Calculated properties

Ba2AuAl4Si3 (space group #115); r²SCAN; Vzz(Au): -24.8 ×10²¹ V/m²; EFG asymmetry (Au): 0.00
Sr5Sn2Bi (space group #140); r²SCAN; closest Sn–Sn contact distance: 3.00 Å; dNN(Sr–Sn): 3.44 Å; dNN(Sr–Bi): 3.65 Å
Ti6O (space group #65); r²SCAN; average partial charge on titanium by Bader partitioning: 0.25 e
YIr2Al5 (space group #71), 193Ir nuclear gamma resonance (NGR) spectrum; r²SCAN; Ir quadrupole splitting: 1.21 mm/s; Vzz(Ir): 7.10 ×10²¹ V/m²; EFG asymmetry (Ir): 0.82
SrMgPt2In (space group I-4m2); r²SCAN; Vzz(Pt): -20.7 ×10²¹ V/m²; EFG asymmetry (Pt): 0.55
Ti5CrIr4 (space group P4/mmm); r2SCAN with spin–orbit coupling; magnetic anisotropy energy density: 0.076 MJ/m³; magnetic anisotropy ΔE: 0.070 meV per magnetic atom
Ce2(CN2)3 (space group #12); r²SCAN; calculated band gap Eg: 0.73 eV
ErVO3 (space group #62); r2SCAN+U; elastic stiffness C11: 355 GPa; elastic stiffness C12: 148 GPa; elastic stiffness C13: 162 GPa; elastic stiffness C22: 323 GPa; elastic stiffness C23: 123 GPa; elastic stiffness C33: 304 GPa